Ru(10-11) with one Ru atom 2.3 Å below the surface replaced by In was studied in BEEF-vdW on rescaled rev-vdW-DF2 geometries (remark: the same calculation in rev-vdW-DF2 missed its lab check on pure metals), where its substitution energy of In for Ru (In referenced to gas-phase InH<sub>3</sub> minus 3/2 H<sub>2</sub>, Ru to solid Ru) equals -0.73 eV and its segregation energy relative to the equivalent site 4.4 Å below the surface (negative if this site is favored) equals 0.26 eV.